Q: What does r2SCAN give for InIrO₄ (P2/c)?
A: The volumetric mass density is 8.72 g/cm^3, the ΔE vs. competing phases is 81 meV atom⁻¹, the energy of cohesion is 4.65 eV atom⁻¹ and the N(E_F) is 0.37 per eV per atom.

Task: estimate the r2SCAN+U result for BaEr₂NiO₅ (Immm).
Answer: volumetric mass density 8.43 g/cm^3 and ΔE vs. competing phases 12 meV atom⁻¹

Task: estimate the r2SCAN+U result for Ca6Co3FeO12 (C2).
Answer: volumetric mass density 4.48 g/cm^3 and ΔE vs. competing phases 11 meV atom⁻¹

Task: estimate the r2SCAN result for PbCu₂SeS₂ (Cmc2₁).
Answer: volumetric mass density 5.95 g/cm^3, ΔE vs. competing phases 102 meV atom⁻¹, energy of cohesion 3.49 eV atom⁻¹ and N(E_F) 0.86 per eV per atom

Task: estimate the PBEsol result for Ti₄WC₄ (I4/m).
Answer: volumetric mass density 7.16 g/cm^3, ΔE vs. competing phases 46 meV atom⁻¹ and N(E_F) 0.41 per eV per atom

Task: estimate the r2SCAN+rVV10 result for Rb₃Ag₃Sb₂ (R3̄m).
Answer: volumetric mass density 5.21 g/cm^3, ΔE vs. competing phases -16 meV atom⁻¹ and energy of cohesion 2.59 eV atom⁻¹

Q: What does r2SCAN give for Mn₂Al₁₃ (P1̄)?
A: The volumetric mass density is 3.27 g/cm^3, the ΔE vs. competing phases is 62 meV atom⁻¹, the energy of cohesion is 3.61 eV atom⁻¹ and the N(E_F) is 0.37 per eV per atom.

Task: estimate the r2SCAN result for Li3PaO4 (I4/mmm).
Answer: volumetric mass density 6.16 g/cm^3, ΔE vs. competing phases -12 meV atom⁻¹ and energy of cohesion 5.69 eV atom⁻¹

Q: What does r2SCAN give for K₂Zn₃F₈ (C2/m)?
A: The volumetric mass density is 3.59 g/cm^3, the ΔE vs. competing phases is 47 meV atom⁻¹ and the energy of cohesion is 3.74 eV atom⁻¹.

Measurements on Mg2SiO4 (Imma) find a density of 3.47 g/cm³ (β, 298 K).
Task: estimate the r2SCAN result for modified spinel Mg₂SiO₄.
Answer: volumetric mass density 3.47 g/cm^3, ΔE vs. competing phases 38 meV atom⁻¹ and energy of cohesion 5.82 eV atom⁻¹

Q: What does r2SCAN give for Al₂CTe (I4̄2d)?
A: The volumetric mass density is 4.31 g/cm^3, the ΔE vs. competing phases is 103 meV atom⁻¹ and the energy of cohesion is 4.53 eV atom⁻¹.

Q: What does r2SCAN+U+rVV10 give for CrVO4-type VPO4 (Cmcm)?
A: The volumetric mass density is 3.81 g/cm^3 and the ΔE vs. competing phases is -55 meV atom⁻¹.

Q: What does r2SCAN give for HoNiO3 (Pnma)?
A: The volumetric mass density is 8.71 g/cm^3, the ΔE vs. competing phases is -60 meV atom⁻¹ and the N(E_F) is 0.12 per eV per atom.

Task: estimate the r2SCAN result for Fe₄Al₃Si (I4/mmm).
Answer: volumetric mass density 5.88 g/cm^3, ΔE vs. competing phases 73 meV atom⁻¹, energy of cohesion 4.45 eV atom⁻¹ and N(E_F) 0.67 per eV per atom

When FeCo (wairauite, Pm-3m) is measured, the density is 8.2 g/cm³.
Task: estimate the r2SCAN result for FeCo (R3̄m).
Answer: volumetric mass density 8.24 g/cm^3, ΔE vs. competing phases 229 meV atom⁻¹, energy of cohesion 4.69 eV atom⁻¹ and N(E_F) 0.58 per eV per atom

Q: What does r2SCAN+U give for CoFe₃(PO₄)₄ (Pm)?
A: The volumetric mass density is 3.68 g/cm^3 and the ΔE vs. competing phases is 20 meV atom⁻¹.

Q: What does r2SCAN give for YCu₄Al₈ (I4/mmm)?
A: The volumetric mass density is 4.77 g/cm^3, the ΔE vs. competing phases is -7 meV atom⁻¹, the energy of cohesion is 4.07 eV atom⁻¹ and the N(E_F) is 0.25 per eV per atom.

Q: What does r2SCAN give for Ti₂Be₃Ga (R3̄m)?
A: The volumetric mass density is 4.41 g/cm^3, the ΔE vs. competing phases is -1 meV atom⁻¹, the energy of cohesion is 4.28 eV atom⁻¹ and the N(E_F) is 0.17 per eV per atom.

Task: estimate the r2SCAN result for GaAl₂N₃ (Cmc2₁).
Answer: volumetric mass density 4.28 g/cm^3, ΔE vs. competing phases 2 meV atom⁻¹ and energy of cohesion 5.37 eV atom⁻¹

Q: What does r2SCAN+U give for SnVO(PO4) (P-1)?
A: The volumetric mass density is 4.60 g/cm^3 and the ΔE vs. competing phases is -4 meV atom⁻¹.

Task: estimate the r2SCAN result for quaternary Heusler MnFeCoGa.
Answer: volumetric mass density 8.20 g/cm^3, ΔE vs. competing phases 161 meV atom⁻¹, energy of cohesion 3.94 eV atom⁻¹ and N(E_F) 0.44 per eV per atom